Simulation summary

rhombohedral Al2Te3 (space group R3, #146), +1.5% shear, axes [1-100] and [0001]
functional: DFT-PBE
mean nearest-neighbor separation: 2.602 Å
d_min(Te–first shell): 2.537 Å
maximum distance from Te to its first-shell neighbors: 3.016 Å

tetragonal Cl12Cs3Pt2Rb (space group P-4m2, #115), +4.5% shear, axes [001] and [100]
functional: DFT-PBE
mean nearest-neighbor separation: 2.642 Å
d_min(Pt–first shell): 2.350 Å
maximum distance from Pt to its first-shell neighbors: 2.355 Å

cubic AuCdMgY (space group F-43m, #216), same cell size and shape as MgYAuIn
functional: DFT-PBE
mean nearest-neighbor separation: 3.077 Å
mean distance d_avg of the 8 nearest atoms from the Cd site: 3.077 Å

tetragonal CoHfNiSi2 (space group I-4m2, #119), +3.6% shear, axes [001] and [110]
functional: DFT-PBEsol
mean nearest-neighbor separation: 2.338 Å
d_min(Si–first shell): 2.221 Å
maximum distance from Si to its first-shell neighbors: 2.297 Å

orthorhombic NiPdZn2 (space group Pmmm, #47), +1.2% shear, axes [100] and [001]
functional: DFT-PBE
mean nearest-neighbor separation: 2.567 Å
d_min(Pd–first shell): 2.641 Å
maximum distance from Pd to its first-shell neighbors: 2.829 Å

SnGeSiN4 (space group Pm), +2% biaxial strain in the (001) plane, other dimensions held
functional: DFT-PBE
mean nearest-neighbor separation: 1.844 Å
d_min(Sn–first shell): 2.012 Å
maximum distance from Sn to its first-shell neighbors: 2.129 Å

t-Te, (0001) in-plane biaxial strain of +2.4%, no out-of-plane cell relaxation
functional: PBE+D3(BJ)
mean nearest-neighbor separation: 2.907 Å
d_min(Te–first shell): 2.907 Å
maximum distance from Te to its first-shell neighbors: 2.907 Å

rock-salt InN (space group Fm-3m), on the lattice of ScN
functional: DFT-PBEsol
mean nearest-neighbor separation: 2.232 Å
mean distance d_avg of the 6 nearest atoms from the In site: 2.232 Å

orthorhombic HfO6Sr2Zr (space group Pmm2, #25), same cell size and shape as Sr2ZrTiO6
functional: DFT-PBEsol
mean nearest-neighbor separation: 2.118 Å
mean distance d_avg of the 5 nearest atoms from the Hf site: 2.000 Å

NiPd5Ge2Si (space group Pm), on the lattice of PtPd5Ge2Si
functional: DFT-PBE
mean nearest-neighbor separation: 2.475 Å
mean distance d_avg of the 13 nearest atoms from the Ni site: 2.858 Å

trigonal HfSe8VZr2 (space group P3m1, #156), same cell size and shape as HfZr2VS8
functional: rev-vdW-DF2
mean nearest-neighbor separation: 2.606 Å
mean distance d_avg of the 3 nearest atoms from the Se site: 2.606 Å

monoclinic B5N8Sc3 (space group C2, #5), same cell size and shape as Al3B5N8
functional: DFT-PBE
mean nearest-neighbor separation: 1.538 Å
avg. 1NN shell distance (Sc site): 2.048 Å